- AlP [P42/mnm], (001) surface, 11.7 Å film: HISS calculated Eg^dir 2.935 eV; vs experiment: bulk AlP (zincblende, F-43m): smallest direct gap 3.63 eV (at zone centre, extrapolated to 0 K)
- InCu2LaO4 [P-3m1, No. 164]: HSE12s+SOC calculated Eg^dir 2.789 eV, hole effective mass mh* harmonically averaged over directions 2.580 mₑ